Crystal, Space group, Method, Result
gadolinium rhenium boride (Gd₂ReB₆), Pbam, DFT (r2SCAN), mean Bader charge (Gd) 1.57 e; mean Bader charge (Re) 0.25 e; mean Bader charge (B) -0.56 e
V2Ru, C2/m, DFT (r2SCAN), mean Bader charge (V) 0.68 e; mean Bader charge (Ru) -1.36 e
La12Ag5In, Immm, DFT (r2SCAN), mean Bader charge (La) 0.76 e; mean Bader charge (Ag) -1.43 e; mean Bader charge (In) -1.92 e
vanadium iridium germanide (V₂IrGe), P2₁/m, DFT (r2SCAN), mean Bader charge (V) 0.92 e; mean Bader charge (Ir) -1.50 e; mean Bader charge (Ge) -0.34 e